DFT results

| Formula | Space group | Case | Theory | Remark | Result |
|---|---|---|---|---|---|
| amorphous Ga2O3 | - | O atom (bonded to 3 Ga; 3.54 Å from the defect) at interstitial H (charge -1; as H on metal; nearest metals Ga at 1.5 Å, Ga at 2.9 Å, Ga at 2.9 Å, Ga at 3.0 Å and Ga at 3.3 Å) | DFT (r2SCAN) | not checked against measurements; a learned potential made the glass; usually not the lowest form at this charge; without the cell's charged background, about 0.2 eV higher per unit of positive charge; with the core hole its sign may differ | ΔEB(O 1s, initial state) with respect to the pristine-film O average 0.22 eV; initial-state ΔBE(O 1s) vs. the same atom without the defect -0.07 eV |
| Si-rich hydrogenated amorphous silicon nitride (a-SiN:H, 13 at.% H, Si₅₂N₅₆H₁₆ supercell) | - | reaction Si-N + HF → Si-F + H-N of one molecule with one Si-N bond, at one 1.75 Å bond picked for a low transition state, with the attacked Si bonded to 3 N and 1 Si, and the leaving N to 3 Si at angles of 113° and 116° to the bond, with the molecule beside it, before it reacts | r2SCAN+rVV10 | the glass is a bond-switching model | distance between the attacked Si and the leaving N 1.75 angstrom; Si–F_mol distance at the attacked Si 3.18 angstrom; F(molecule)–H(transferred) distance 0.99 angstrom; distance between the leaving-group nitrogen and the transferring hydrogen 3.66 angstrom |
| Mo | Im3̄m | random distribution of Si on the Mo sublattice, c = 3.0/100 per lattice site | DFT (PBEsol) | - | root mean square deviation (RMSD) of atomic positions from the lattice sites 0.02 angstrom; largest principal strain against the perfect crystal at equal volume (in any cell, uncertain by up to 2 points) 0.1 % |
| isolated slab with 4 metal-atom layers built from bulk non-polar Pbcn ZrO₂ in the (111) orientation | - | indices based on a 5.0 × 5.6 × 5.2 Å unit cell, bare surfaces | r2SCAN+rVV10 | not checked against measurements; the Pbcn crystal isn't quite a minimum; it may have no barrier to the lower form; only metastable | surface energy per unit area (mean of both faces) 1.53 J/m2; ΔE_tot w.r.t. the bulk P21/c phase 719.7 meV per cation; energy relative to the most stable structure found for this film 82 meV per cation; absolute vacuum-level difference between the two surfaces 0.00 eV |
| process Cl₂ + Si(OH)₂(GeH₃)₂ → SiCl(OH)₂(GeH₃) + GeH₃Cl in the aqueous phase | - | 1 M undissociated species in pure water, implicit solvent only | LC-ωPBE-D3(BJ)/SMD//B3LYP-D4 | checked against only a few measurements | ΔG_rxn at 25 °C -362.2 kJ mol⁻¹ |
| amorphous SiO₂ with 4.1 OH nm⁻² after the reaction O-H* + MoO₂Br₂ → O-MoO₂Br* + HBr | - | reaction MoO2Br* + H2 → MoHOBr(OH)*, 1.45 nm² supercell | r2SCAN+rVV10 | one patch of a glass that a learned potential made; the slab has a lower form | transition-state Bader charge of the reacting Mo atom 2.57 e; transition-state Bader charge of the reacting O atom -0.87 e |
| Ge | Fd3̄m | (111)[112̄] shear test under a steady hydrostatic tensile preload of 2 GPa, otherwise free to deform, stress and strain zeroed after preloading | DFT (r2SCAN) | - | Ge–Ge distance for the most elongated Ge–Ge neighbor pair under 17.5% shear strain 2.534 angstrom; Ge–Ge distance for the most elongated Ge–Ge neighbor pair under 21% shear strain 2.542 angstrom; Ge–Ge distance for the most elongated Ge–Ge neighbor pair under 24.5% shear strain 2.550 angstrom; Ge–Ge distance for the most elongated Ge–Ge neighbor pair under 28% shear strain 2.557 angstrom; Ge–Ge distance for the most elongated Ge–Ge neighbor pair under 31.5% shear strain 2.563 angstrom; Ge–Ge distance for the most elongated Ge–Ge neighbor pair under 35% shear strain 2.573 angstrom |
| InGaZnO₄ (amorphous, quench rate = 3 K/ps) | - | In atom (bonded to 5 O at 2.08 to 2.39 Å), non-defective cell, melt-quench realization 3 | HSE06 on r2SCAN geometries | such values missed their lab check, which had only other elements; a learned potential made the glass | C_Q (e²qQ/h) of ¹¹⁵In 189 MHz |